DFT results

Ba2 O8 Ti3 [No. 59] by DFT-r2SCAN → formation energy -3.36 eV/atom
S4 Sc1 Si1 Tl1 [No. 4] by DFT-r2SCAN → calculated band gap 2.49 eV
Al3 Cd1 Ga32 N36 [No. 143] by DFT-r2SCAN (remark: the magnetic order is undecided) → largest atomic moment 0.11 μB, magnetisation 0.01 T, size of the spin polarisation at Fermi level 67 %
NaCaPd6 [P4/mmm] by DFT-r2SCAN → volume 16.4 Å³/atom
Cd1 Cl2 [No. 166] by r2SCAN+rVV10 → density 4.11 g/cm³, energy above competing phases -123 meV/atom, cohesive energy 2.75 eV/atom; vs measured: density = 4.05 g/cm³ (given as relative density), cohesive energy = 2.57 eV per atom (heats of formation)
Al1 Fe3 Rh2 [No. 65] by DFT-r2SCAN → volume 12.9 Å³/atom
As2 Se3 [No. 33] by r2SCAN+D4 → formation energy -0.12 eV/atom; vs measured: As2 Se3 (phase not stated): formation enthalpy = -24.5 kcal/mol (298 K)
Cu1 Ga1 O6 Sr1 Te1 [No. 2] by r2SCAN+U → formation energy -1.75 eV/atom
Ag1 Al6 O9 [No. 10] by DFT-r2SCAN → net magnetic moment 0.00 μB/atom
B1 Ca3 N3 [No. 123] by DFT-r2SCAN → net magnetic moment 0.00 μB/atom
C4 Ge1 Si3 [No. 215] by r2SCAN+rVV10 → volume 10.7 Å³/atom
Hf1 N3 Sc2 [No. 139], (001) surface plane by DFT-r2SCAN → surface energy 1.50 J/m2
Cu16 Gd7 O32 Ta1 [No. 1] by r2SCAN+U → volume 11.2 Å³/atom
S1 Ta3 [No. 129] by r2SCAN+D4 → net magnetic moment 0.00 μB/atom
Mo1 Si2 Ti1 Zr2 [No. 115], (112) surface plane by DFT-r2SCAN → surface energy 2.36 J/m2
Au1 Mo2 N3 [No. 187] by a learned potential, on a structure that the potential relaxed and DFT didn't → volume by a learned potential, on a structure that it relaxed and DFT didn't 11.05 Å³ per atom, formation energy by a learned potential, on a structure that it relaxed and DFT didn't -0.217 eV per atom, energy above rivals by a learned potential, on a structure that it relaxed and DFT didn't 119 meV per atom
Ag2 Mn1 O6 W1 [No. 163] by HSE06+D3 → formation energy -1.32 eV/atom
Cs2 F5 Gd1 H1 Na1 [No. 107], (110) surface plane by DFT-r2SCAN → surface energy 0.35 J/m2
cubic SrSnO3 [No. 221] by DFT-r2SCAN → bulk modulus 167 GPa
Ag1 Se2 Tl1 [No. 63] by DFT-r2SCAN → net magnetic moment 0.00 μB/atom
Mg2 Te3 Zn1 [No. 44] by a search for surface states (r2SCAN+rVV10) (remark: may differ on a face or cut of like energy) → calculated part of the gap that surface states fill 0.01 eV, calculated reach of filled surface states into the gap 0.01 eV, calculated reach of empty surface states into the gap 0.00 eV
Cs1 Sc1 Se2 [No. 15] by DFT-HSE06 → volume 36.7 Å³/atom
Mo5Ge3 [I4/mcm], (110) surface by DFT-r2SCAN → surface energy 1.72 J/m2
Ga1 Mn2 Ni3 [No. 139], (116) surface plane by DFT-r2SCAN → surface energy 1.76 J/m2
Fe1 Gd1 Mg11 O36 Si11 [No. 6] by DFT-r2SCAN → density 4.47 g/cm³, cohesive energy 5.80 eV/atom
Ge1 Mg1 O3 [No. 12] by DFT-r2SCAN → formation energy -2.34 eV/atom; vs measured: Ge1 Mg1 O3 (phase not stated): formation enthalpy = -1208.3 kJ/mol (298 K)
Al1 Pd2 Zn1 [No. 225], (331) surface plane by DFT-r2SCAN → surface energy 1.49 J/m2
Mg1 N1 Na3 O6 P2 [No. 20] by r2SCAN+rVV10 → formation energy -2.33 eV/atom
Ca3 O6 W1 [No. 148], neutral O-site vacancy (V_O), O-rich by DFT-r2SCAN → formation energy 6.36 eV
Ca1 F2 K1 N1 Sr1 [No. 156] by an optimally tuned hybrid with spin-orbit coupling → calculated band gap 3.28 eV
NiRh [I41/amd] by DFT-r2SCAN → volume 12.4 Å³/atom
LiTmHfSe4 [P4122] by the Wannier-Mott model (on r2SCAN's masses and permittivity) (remark: by the Wannier-Mott model; 4f levels left out) → calculated binding energy of the exciton that the optical gap counts 0.07 eV